r2SCAN run on Co-Ga compound CoGa3 (space group P42/mnm) finished: shear modulus = 70.6 GPa, Young's modulus = 175 GPa, Poisson ratio = 0.24, density = 7.28 g/cm³, hydrostatic bulk modulus = 112 GPa, universal anisotropy index = 0.20
r2SCAN run on tetragonal Pt3Al (space group P4/mbm) finished: states at Fermi level with spin-orbit coupling = 0.53 per eV per atom, cohesive energy with spin-orbit coupling = 5.46 eV/atom